{"compound": "Sb diffusion along the (10-12)[1-210] symmetric tilt grain boundary in hcp Ru", "method": "DFT-PBEsol", "remark": "the same calculation in r2SCAN missed its lab check", "activation energy for diffusion along [1-210] (including any defect formation energy) [eV]": 3.67, "activation energy for diffusion along [10-1-1] (including any defect formation energy) [eV]": 4.21, "activation energy in the easiest direction minus the bulk value [eV]": -1.34, "lowest grain-boundary diffusion activation energy relative to bulk, including the segregation energy [eV]": -1.76}
{"compound": "Pd diffusion along the Σ5 (310)[001] symmetric tilt grain boundary in fcc Rh", "method": "DFT-PBEsol", "remark": "the same calculation in r2SCAN missed its lab check; may depend on the cell's width", "activation energy for diffusion along [001] (including any defect formation energy) [eV]": 1.74, "activation energy for diffusion along [1-30] (including any defect formation energy) [eV]": 1.89, "activation energy in the easiest direction minus the bulk value [eV]": -2.20, "lowest grain-boundary diffusion activation energy relative to bulk, including the segregation energy [eV]": -2.56}